an In vacancy with added 3 H near the interface of amorphous HfO2 on amorphous In3GaZn2O8 (3.2 Å into the amorphous In3GaZn2O8 from interface 1) was studied in HSE06 (remark: one site in one model; the glass itself may hold the carrier; this method missed its lab check), where its ε(+2/0) − E$_{VBM}$, a-In$_3$GaZn$_2$O$_8$ equals 0.62 eV.

Within HSE06, an O vacancy with added 2 H near the interface of amorphous Al2O3 on amorphous In3GaZn2O8 (2.6 Å into the amorphous In3GaZn2O8 from interface 1) (remark: one site in one model; the glass itself may hold the carrier; the passivant doesn't stay bonded at the defect; the defect moves or rebonds away from this site; includes a wider rearrangement of the stack; an unsure charge correction; this method missed its lab check) is found to have an ε(+4/+2) − E$_{VBM}$, a-In$_3$GaZn$_2$O$_8$ of 1.97 eV.